Simulation summary

formula & functional & net spin moment [μ_B/atom] \\
\hline
Heusler Ru2TiSn & DFT (r2SCAN) & 0.00 \\